Simulation summary

1. AsGaInSb [No. 99], (110) surface, t_film = 8.1 Å: TM (remark: doubtful: it includes the strain energy of another functional's geometry) surface energy 0.4 J/m²
2. Mg3Y2Cu [P63/mmc], (10-10) surface, 10.2 Å film: DFT (PBEsol) surface energy 1.0 J/m²
3. AuCu4 [I4/mmm], (110) surface, 5.8 Å film: DFT (r2SCAN) surface energy 1.5 J/m²; vs measured: Cu0.8Au0.2 (alloy): mean surface energy 1.16 J/m² (1123 K)
4. BaGePRh2 [No. 107], (100) surface, t_film = 8.0 Å: HSE12s+SOC (remark: doubtful: it includes the strain energy of another functional's geometry) surface energy 1.2 J/m²
5. Br4I2Rb2Ti [No. 12], (110) surface, t_film = 12.4 Å: SCAN+rVV10 (remark: doubtful: it includes the strain energy of another functional's geometry) surface energy 0.1 J/m²
6. rubidium thallium cadmium selenide (RbTlCdSe2) [No. 12], (010) surface, t_film = 6.6 Å: HISS (remark: doubtful: it includes the strain energy of another functional's geometry) surface energy 0.3 J/m²
7. Y3CuGa2Al3 intermetallic [No. 189], (10-10) surface, t_film = 6.0 Å: DFT (r2SCAN) surface energy 1.5 J/m²
8. GeSiTi4 [No. 124], (101) surface, t_film = 7.7 Å: DFT (PBEsol) surface energy 2.2 J/m²
9. MgPtIn intermetallic [No. 107], (100) surface, t_film = 15.6 Å: DFT (LDA) (remark: doubtful: it includes the strain energy of another functional's geometry) surface energy 1.3 J/m²
10. TiWN [I41md], (110) surface, 7.4 Å film: DFT (PBEsol) surface energy 3.2 J/m²
11. GeNi3Pd2Si3 [No. 38], (010) surface, t_film = 21.5 Å: vdW-DF3-opt2 (remark: doubtful: it includes the strain energy of another functional's geometry) surface energy 1.8 J/m²
12. CrPd4 intermetallic [No. 87], (001) surface, t_film = 3.9 Å: hybrid DFT (HSE06) (remark: not the ground state; doubtful: it includes the strain energy of another functional's geometry) surface energy 1.5 J/m²
13. Mg4IrPtAl2 [P-6m2], (11-20) surface, 4.3 Å film: SG4 (remark: doubtful: it includes the strain energy of another functional's geometry) surface energy 1.4 J/m²
14. Ti4Nb4Ir [I4/mmm], (100) surface, 9.6 Å film: SevenNet-l3i5 (machine-learned potential) surface energy 1.6 J/m²
15. strontium palladium phosphide (Sr3PdP4) [No. 71], (010) surface, t_film = 13.6 Å: DFT (r2SCAN) surface energy 0.9 J/m²
16. hexagonal vanadium diboride, (10-11) surface, t_film = 11.7 Å: DFT (r2SCAN) surface energy 2.1 J/m²
17. Ni6Zn2Ge [P-62m], (10-10) surface, 17.6 Å film: DFT (PBEsol) surface energy 2.0 J/m²
18. niobium silicide (Nb3Si2) [No. 127], (101) surface, t_film = 7.7 Å: hybrid DFT (HSE06) (remark: doubtful: it includes the strain energy of another functional's geometry) surface energy 2.7 J/m²
19. wolframite-type magnesium molybdate, (001) surface, t_film = 4.9 Å: PET-MAD-S 1.6 (machine-learned potential) surface energy 0.7 J/m²
20. Ga5P3As2 [Imm2], (100) surface, 5.9 Å film: r2SCAN+D4 (remark: doubtful: it includes the strain energy of another functional's geometry) surface energy 1.0 J/m²
21. Cd4HgS4Se [No. 160], (11-20) surface, t_film = 4.2 Å: r2SCAN+D3(BJ) surface energy 0.4 J/m²
22. IrPtGe2 [P21/m], (001) surface, 6.2 Å film: DFT (r2SCAN) surface energy 1.4 J/m²
23. Pd4In3Al intermetallic [No. 123], (110) surface, t_film = 8.9 Å: DFT (PBEsol) surface energy 1.0 J/m²
24. LaPdCuSn2 intermetallic [No. 129], (100) surface, t_film = 6.7 Å: HISS (remark: doubtful: it includes the strain energy of another functional's geometry) surface energy 1.2 J/m²
25. Fe3Pt2Ni5 intermetallic [No. 123], (110) surface, t_film = 3.7 Å: DFT (PBEsol) surface energy 2.5 J/m²
26. titanium molybdenum tantalum carbide (TiMoTaC3) [No. 12], (010) surface, t_film = 13.9 Å: MS-PBEl (remark: doubtful: it includes the strain energy of another functional's geometry) surface energy 3.3 J/m²
27. Co3Cu2Al8 intermetallic [No. 65], (110) surface, t_film = 6.5 Å: DFT (LDA) (remark: doubtful: it includes the strain energy of another functional's geometry) surface energy 1.6 J/m²
28. Cd3Mg2S3Te2 [No. 160], (11-20) surface, t_film = 4.3 Å: hybrid DFT (HSE06) surface energy 0.3 J/m²
29. Sb2Se6Sn3 [No. 162], (10-10) surface, t_film = 12.1 Å: DFT (LDA) (remark: doubtful: it includes the strain energy of another functional's geometry) surface energy 0.7 J/m²
30. AsO8VY2 [No. 119], (100) surface, t_film = 10.6 Å: SevenNet-0+D3(BJ) (machine-learned potential) surface energy 0.7 J/m²
31. ZrRh3Zn2 intermetallic [No. 164], (10-10) surface, t_film = 11.3 Å: DFT (r2SCAN) surface energy 2.1 J/m²
32. barium palladium indium germanide (BaPd2InGe) [No. 129], (100) surface, t_film = 9.0 Å: DFT (r2SCAN) surface energy 0.8 J/m²